DFT results

Formula & Space group & Method & Cell volume per atom [Å3/atom] \\
\hline
orthorhombic Cs2AuAs & #63 & HSE06 hybrid DFT & 37.9 \\